DFT results

crystal	space group	case	theory	remark	result
orthorhombic LaLuO3	-	-	GGA-PBEsol	-	strong-absorption onset (α = 10 μm⁻¹) 4.534 eV; reflectivity R(λ = 589 nm) 15.43 %; RI at 589 nm 2.294; 589 nm extinction coefficient 0.000; RI at 193 nm 2.806; 193 nm extinction coefficient 1.007
HfFeGe	P4/nmm, no. 129	-	r²SCAN	-	lattice parameter a 3.907 Å; unit-cell edge length c 6.155 Å
MgTi5Ni6	C2/m, no. 12	scandium replacing titanium (Sc(Ti)) (site 2 of 3), 1 in 10	r²SCAN	-	density of states within about 0.4 eV of the Fermi energy 0.872 states/eV per atom
IrCuO4	I41md, no. 109	neutral iridium-site vacancy (V(Ir)), 24-atom cell	optB86b-vdW+U	-	density of states within about 0.4 eV of the Fermi energy 0.590 states/eV per atom
ordered Ba0.5Ca0.5	R-3m, no. 166	yttrium replacing calcium (Y(Ca)), 1 in 16	vdW-DF2	-	density of states within about 0.4 eV of the Fermi energy 1.598 states/eV per atom
delafossite CuInO2	R-3m	Zn substituting for In, 1 in 7	DFT-LDA	-	total spin magnetic moment of the cell 1 μ_B; highest spin magnetic moment among all atomic sites 0.122 μ_B
Ti2V2C3N	R-3m	neutral N interstitial, 32-atom cell, from the pure elements	HSE	doubtful: it includes the strain energy of another functional's geometry	E_form 3.71 eV
Cr4N (010)	Fdd2, no. 43	9.2 Å film	HSE	-	vacuum work function 3.71 eV
WMo3Cu2Al10	Cmmm, no. 65	neutral tungsten-on-molybdenum antisite defect (W(Mo)) (next to 12 Al), 32-atom cell	optB88-vdW	-	density of states within about 0.4 eV of the Fermi energy 0.185 states/eV per atom
HfMo2N3 (10-10)	P6322, no. 182	4.3 Å film	PET-OMat-S (machine-learned potential)	-	surface energy per unit area 2.14 J/m²
Cu2SiS3 (100)	Imm2, no. 44	10.9 Å film	GGA-PBEsol	-	ionisation energy 5.33 eV
Ti5CrN6	C2/m, no. 12	-	GGA-PBEsol	not the ground state	theoretical band gap Eg 0.00 eV